Sm3CuSnS7 (P63): theory against experiment

### Density
| source | value | notes |
|---|---|---|
| r2SCAN | 5.34 g/cm³ | calculated |
| lab | 5.49 g/cm³ | hexagonal, calculated from X-ray cell |